Calculated properties

When an O atom (bonded to 3 In and 1 Ga; 3.37 Å from the defect) at an O vacancy holding one H (charge -1; as H on metal; the missing O was bonded to 2 In and 1 Zn; nearest metals In at 1.4 Å, In at 2.4 Å, Zn at 2.6 Å, Ga at 3.1 Å and In at 3.7 Å) in a-InGaZnO₄ (low density, 4.75 g/cc) is calculated with HSE06 on r²SCAN geometries (remark: such values missed their lab check; a learned potential made the glass; metals trap two of the electrons, and in HSE06 such forms are almost never as stable as charge +1), the ¹⁷O quadrupolar coupling constant C_Q is 2.53 MHz.